First-principles data

MnP [Pnma], neutral Mn-on-P antisite, 32-atom cell, P-rich by r2SCAN (remark: doubtful: it includes the strain energy of another functional's geometry) → E_f 4.72 eV
AgAl [R-3m], neutral Al-site vacancy, supercell size: 32 atoms by PBE → average outward movement of the atoms coordinating the defect site -0.017 Å, displacement d_max of the most displaced host atom 0.031 Å
PdTe2 [P-3m1], (11-20) surface, 6.1 Å film by PBE → surface formation energy 0.52 J/m^2
Pt3PdGe2Si2 [Pm] by r2SCAN → unit-cell parameter a 5.695 Å, b-axis lattice constant 3.629 Å, unit cell dimension c 6.090 Å, interaxial angle β in the conventional cell 90.28 degrees
ordered In0.5Al0.5P0.5Sb0.5 [P1], Si at the Al position (site 3 of 3), site fraction 1/6 by PBE → unit-cell parameter a 4.285 Å, b-axis lattice constant 7.460 Å, unit cell dimension c 11.28 Å, average distance from the dopant site to its 4 nearest neighbors 2.463 Å, ΔV_atom/V_atom -0.047 %
LuAlB4 [Cmmm] by PBEsol (remark: doubtful) → average DOS within approximately ±0.4 eV of the Fermi level 0.121 states/eV per atom
ordered LiTa0.5Nb0.5O3 [R3], neutral O-site vacancy (site 2 of 2), supercell size: 40 atoms by revPBE → calculated max. energy gap near E_F 2.953 eV, calculated energy gap between occupied and unoccupied states 0.411 eV
Fe2CoNi [Pmmm], (110) surface, 4.1 Å film by PBE → mean nearest-neighbour distance 2.358 Å, vertical distance between the film's topmost and bottommost nuclei 2.201 Å, minimum interatomic distance 2.342 Å
Fe2CoNi2 [I4/mmm] by PBEsol → unit-cell parameter a 2.466 Å, unit cell dimension c 17.54 Å, ρ 8.971 g cm⁻³, mean nearest-neighbour distance 2.466 Å, minimum interatomic distance 2.466 Å
GeSiO4 [Cmmm], (010) surface, 15.3 Å film by MS2 (remark: doubtful: it includes the strain energy of another functional's geometry) → surface formation energy 1.21 J/m^2
CrHf2CN2 (11-20) surface [P3m1], thickness t = 4.8 Å by PBEsol → E_vac − E_F 3.62 eV
B2NP (11-20) surface [R3m], thickness t = 7.2 Å by PW91 → IP 4.94 eV
ordered ZnS0.25Se0.25Te0.5 [Cm], neutral O in an interstitial position, supercell size: 32 atoms by PBE → displacement d_max of the most displaced host atom 0.793 Å
Pt2CuAl6 [P-3m1] by PBE → compression modulus 114 GPa
HfSTe [P3m1], two-dimensional crystal, 2-layer stack by rev-vdW-DF2 (remark: doubtful) → E_vac − E_F 5.13 eV
Ga3AlAs4 [Pmm2], Ge substituting for Ga (site 2 of 2), 1 in 12 by PBEsol → unit-cell parameter a 4.038 Å, b-axis lattice constant 8.069 Å, unit cell dimension c 5.705 Å, average distance from the dopant site to its 4 nearest neighbors 2.510 Å, ΔV_atom/V_atom 0.976 %